| formula | system | functional | remark | ΔE_seg from a substitutional site in bulk TiSi2 (negative = attractive) [eV] |
|---|---|---|---|---|
| Sn_Ti at the (131) twin boundary in C54 TiSi2 | on the Ti site 2.6 Å from the boundary plane, 1 solute atom per 0.73 nm², a < b < c setting | r²SCAN | not checked against measurements | 0.25 |